First-principles data

crystal	space group	case	functional	remark	bulk modulus [GPa]	observed
LaWO4	Cmmm	-	HSE06	-	176	-
half-Heusler ErNiBi	-	-	PBEsol	-	81	-
LaInCdTeSe2	Pm	-	PET-OMAD-S (machine-learned potential)	-	19	-
Pb2Sn2HgTe5	P1	-	PET-OMAD-S (machine-learned potential)	-	41	-
CuGa2AsS2	I-4m2	-	PBEsol	-	79	-
MgZn3S3Se	Cm	-	PET-OMAD-S+D3(BJ) (machine-learned potential)	-	71	-
Ta2Ni3	P4/nmm	-	SevenNet-l3i5 (machine-learned potential)	-	188	-
Ba4Cu	Fdd2	-	MACE-MPA-0 (machine-learned potential)	-	9	-
Zn7BeSe7Te	P3m1	-	PET-OMAD-S (machine-learned potential)	-	62	-
NaCl-type strontium oxide	-	-	optB88-vdW	-	98	bulk modulus 86.16 GPa (rock salt, single crystal, 298 K, isothermal, ultrasonic pulse)
TaMo6Cr	Cmmm	-	PBEsol	-	268	-
CMn2	P-3m1	-	r2SCAN	-	114	-
HgCd2SnS4	Cmmm	-	PET-MAD-S 1.6 (machine-learned potential)	-	63	-
YAu4Hg2	I4/mmm	-	PET-OMAD-S (machine-learned potential)	-	115	-
barium antimonate (BaSb2O6)	C2/c	-	SevenNet-0 (machine-learned potential)	-	96	-
MgZrCu4	F-43m	-	PET-OMAD-S (machine-learned potential)	-	118	-
HfZrRuCo	F-43m	-	r2SCAN	-	168	-
Ga3Al2P2Sb3	I-4m2	-	r2SCAN	-	66	-
Nb3Cu	Pm-3n	-	PET-OMat-S (machine-learned potential)	-	159	-
Y5Cu4Ga	P4/mmm	-	PET-MAD-S 1.6 (machine-learned potential)	-	68	-
FeZn12	Im-3	-	PET-OMat-S (machine-learned potential)	-	72	-
Mg7Sn	P-6m2	-	PBEsol	-	41	-
Zr3Rh2Pt	P4/mmm	-	HSE06	-	176	-
Ca4S3	R-3m	-	PET-OMat-S (machine-learned potential)	-	41	-
CSi7	P-4m2	-	PET-OMAD-S (machine-learned potential)	-	105	-
Mn3FePt4	P4/mmm	-	r2SCAN	not the ground state	184	-
Cr3Pd	Pm-3n	fixed V3Pd cell	r2SCAN	-	152	-
Sr2LuSbO6	C2/m	-	MACE-MPA-0 (machine-learned potential)	-	137	-
Hg3STe2	Imm2	fixed Cd3STe2 cell	r2SCAN	-	48	-
Xe	Fm-3m	-	rVV10	-	6	Xe (solid, Fm-3m): bulk modulus 3.63 GPa (4 K, piston-cylinder compression)
YScTe4	C2/m	-	PET-OMAD-S (machine-learned potential)	-	50	-
Ta2Ti3Si4	P2_1/c	-	PET-OMAD-S (machine-learned potential)	-	166	-